First-principles data

| Formula | System | Method | Remark | Highest value over 38 sites of the oxygen K-edge X-ray absorption onset shift, referenced to the same atom without the defect [eV] | Spread (1 s.d.) of the X-ray absorption onset shift at the oxygen K edge among 38 sites [eV] | O K-edge XAS onset shift versus the same atom in the defect-free cell, averaged over 4 sites with 2 Ga neighbours [eV] | O K-edge XAS onset shift versus the same atom in the defect-free cell, averaged over 20 sites with 3 Ga neighbours [eV] | Site-averaged O K-edge onset shift ΔE_onset for O bonded to 2 In and 2 Ga (4 sites, relative to the same atom in the defect-free cell) [eV] | Site-averaged O K-edge onset shift ΔE_onset for O bonded to 1 In and 2 Ga (6 sites, relative to the same atom in the defect-free cell) [eV] |
|---|---|---|---|---|---|---|---|---|---|
| amorphous In-Ga oxide (In:Ga = 1:5) | O atom (of those within 4 Å) whose 1s level changes most at an O vacancy (charge +2) | r²SCAN with a full core hole | such values missed their lab check; a learned potential made the glass; some sites aren't minima in HSE06; most sites include a lasting rearrangement of the glass | 0.90 | 0.73 | -1.40 | 0.27 | 0.24 | -0.21 |